Computed values

Task: estimate the DFT-PBEsol result for Ag2LiNbS4 in P-42m, no. 111 (remark: doubtful: the cell and its end members may not have kept one structure).
Answer: E_mix (ref. Li3NbS4 and Ag3NbS4, both P-43m) -9.013 meV/atom